Formula & Space group & Theory & Result \\
\hline
Y5ZnBi2 & Pnma & r2SCAN+rVV10 & Fermi-level DOS including spin-orbit effects 0.44 per eV per atom \\
hexagonal Au4Mg6Sr & No. 187 & r²SCAN & Fermi-level DOS including spin-orbit effects 0.44 per eV per atom \\
monoclinic AlAsBa2Bi & No. 11 & r2SCAN+rVV10 & Fermi-level DOS including spin-orbit effects 0.40 per eV per atom \\
orthorhombic AlHf2Zn2 & No. 65 & r²SCAN & Fermi-level DOS including spin-orbit effects 0.46 per eV per atom; cohesive energy with SOC 4.06 eV per atom \\
tetragonal Th2Zn & No. 140 & r²SCAN & Fermi-level DOS including spin-orbit effects 0.84 per eV per atom \\
Cr2RhIr & Pmm2 & r²SCAN & Fermi-level DOS including spin-orbit effects 0.70 per eV per atom; cohesive energy with SOC 4.86 eV per atom \\
Ta4InC3 & P63/mmc & r²SCAN & Fermi-level DOS including spin-orbit effects 0.33 per eV per atom \\
tetragonal CoHf2Rh & No. 123 & r²SCAN & Fermi-level DOS including spin-orbit effects 0.54 per eV per atom; cohesive energy with SOC 6.13 eV per atom \\